Calculated properties

According to B2GP-PLYP-D3(BJ)//ωB97X-D3(BJ), IrOF2 → IrF2 + O (gas phase) (remark: not checked against measurements; includes a large, rough spin-orbit shift) has a BDE(0 K) of 4.42 eV.

At the B2GP-PLYP-D3(BJ)//ωB97X-D3(BJ) level, the gas-phase dissociation Al(iPr)Cl → AlCl + iPr (remark: not checked against measurements) shows a BDE(0 K) of 1.06 eV.

At the r2SCAN-D4//ωB97X-D3(BJ) level, the gas-phase dissociation Cu(NHMe) → Cu + NHMe (remark: not checked against measurements) shows a BDE(0 K) of 2.17 eV.

At the PBE0-D3(BJ)//ωB97X-D3(BJ) level, the gas-phase dissociation As(OEt) → As + OEt (remark: not checked against measurements; a structure keeps a stray imaginary mode) shows a BDE(0 K) of 2.62 eV.

According to B2GP-PLYP-D3(BJ)//ωB97X-D3(BJ), the gas-phase dissociation C6F14 → CF3CFCF2CF2CF2CF3 + F (parent molecule: perfluorohexane) (remark: not checked against measurements) has a BDE(0 K) of 4.79 eV.

According to PBE0-D3(BJ)//ωB97X-D3(BJ), RuH(CO) → Ru(CO) + H (gas phase) (remark: not checked against measurements) has a BDE(0 K) of 2.71 eV.

At the CCSD(T)//ωB97X-D3(BJ) level, the gas-phase dissociation SiH2(OMe)2 → SiH2(OMe) + OCH3 (remark: not checked against measurements) shows a BDE(0 K) of 5.11 eV.

According to r2SCAN-D4//ωB97X-D3(BJ), the gas-phase dissociation AlCl2(OMe) → AlCl(OMe) + Cl (remark: not checked against measurements) has a BDE(0 K) of 4.94 eV.